Simulation summary

Task: estimate the r²SCAN result for CaLaGdCu6 (space group P6/mmm).
Answer: magnetic moment per atom 0.86 μ_B/atom

Q: What does PET-MAD-S 1.6 (machine-learned potential) give for AgCu₃ (space group #12) (+2.4% biaxial strain in the (001) plane, other dimensions held)?
A: The ΔE vs. the undeformed cell is 12.21 meV/atom and the average of the two in-plane principal stresses (tension taken as positive) is 5.894 GPa.